First-principles data

formula & space group & case & method & calculated band gap [eV] & expt. \\
\hline
AuCu3-type In₃Y (111) & - & 10.7-Å-thick slab & DFT-PBE & 0.00 & bulk In3Y (L1_2, Pm-3m): band gap 0 eV (a metal, no gap) \\
ordered Cd₀.₅Zn₀.₅ & Pm3̄m, #221 & - & vdW-DF2 & 0.00 & - \\
HgSTeZn (112̄0) & P3m1, #156 & 6.5-Å-thick slab & HSE06+D3(BJ) & 2.29 & - \\
rock salt ClCs (110) & Fm3̄m, #225 & 12.2-Å-thick slab & r2SCAN+rVV10 & 4.90 & bulk ClCs (Pm-3m): band gap 8.3 eV \\